{"compound": "Ir (iridium)", "space_group": "Fm3̄m, cubic", "system": "Br interstitial migration, Br₂ atmosphere at 1 bar, treated as a dilute solid solution with no compound precipitation", "method": "PBEsol + harmonic transition-state theory on rescaled r2SCAN geometries and vibrations", "remark": "not checked against measurements; the small cell strains the interstitial, raising its energy; the small cell strains the saddle, raising its energy", "log10 permeability in atoms/(m·s) at 100 °C": -148.2, "log10 permeability in atoms/(m·s) at 400 °C": -74.3, "log10 permeability in atoms/(m·s) at 800 °C": -39.9}